r2SCAN meta-GGA run on Cl_i in a-In-Ga-Zn-O (In:Ga:Zn = 2:3:1), charge -1, as a chloride ion, with Cl bonded to Zn at 2.40 Å, In at 2.50 Å (remark: a learned potential made the glass) finished: highest harmonic wavenumber of the defect's atoms, with the host held = 272 cm-1, Bader charge of that Cl = -0.65 e